Simulation summary

| formula | system | method | remark | transition level above valence band of SnO (+1/0) [eV] |
|---|---|---|---|---|
| an O vacancy near the interface of amorphous Al2O3 on SnO(001) | 0.8 Å into the amorphous Al2O3 from interface 2, at a site bonded to 2 Al | HISS | one site in one model; one charge is only metastable; the same calculation in HSE06 missed its lab check | -0.24 |